First-principles data

| crystal | symmetry | case | functional | surface energy [J/m²] |
|---|---|---|---|---|
| (110)-oriented AgVOF$_4$ surface | P2$_1$/c, monoclinic | - | r2SCAN | 0.22 |
| (100)-oriented Li$_2$BaAu$_3$ surface | Cmcm, orthorhombic | - | r2SCAN+rVV10 | 0.81 |
| TlGe3SbTe5 | R3m | (11-20) surface | r2SCAN+rVV10 | 0.44 |
| (10$\bar{1}$4)-oriented Sr$_2$Mg$_2$Ga$_{15}$ surface | R$\bar{3}$m, rhombohedral | - | r2SCAN | 0.58 |
| (100)-oriented Hg$_2$CdSeS$_2$ surface | Cmc2$_1$, orthorhombic | - | r2SCAN | 0.17 |
| IrCuB | Fdd2 | (111) surface | r2SCAN | 1.93 |
| (101)-oriented Fe$_4$Pt surface | I4/m, tetragonal | - | r2SCAN | 2.31 |
| Th5Rh2 | C2/c | (100) surface | r2SCAN | 1.27 |